First-principles data

Ba$_{3}$SrGa$_{4}$Si$_{4}$ [No. 187], uniaxial strain ε = -2.25% along [0001] by DFT (r2SCAN) → volume per atom 25.7 Å3/atom
Li$_{3}$Zn [No. 123] by PET-OMAD-S (machine-learned potential) → volume per atom 16.8 Å3/atom
IrRe$_{3}$ [No. 221] by SevenNet-0 (machine-learned potential) → volume per atom 15.0 Å3/atom
Sn2GePb5 [P3m1] by DFT (LDA) → volume per atom 35.5 Å3/atom